First-principles data

monoclinic AgTl₃Te₂ (space group P2₁/c), temperature: 300, bands: hse06, doping: 19; Boltzmann transport at a constant relaxation time (r²SCAN's bands fitted to HSE06's, with spin-orbit coupling); S (p = 10¹⁹ cm⁻³, T = 300 K, constant τ) 337 μV K⁻¹; conductivity mass of holes (p = 10¹⁹ cm⁻³, T = 300 K) 0.81 mₑ; Nv*K* for 10¹⁹ holes/cm³ at T = 300 K 2.2; power factor S²σ at optimal hole doping at 300 K for a relaxation time of 10 fs 8.6 μW/(cm K²); maximum p-type power factor along the best axis at 300 K (τ = 10 fs) 10.5 μW/(cm K²); peak σS² along the most favourable axis relative to σS² along the least favourable axis at equal p-type doping (300 K) 1.6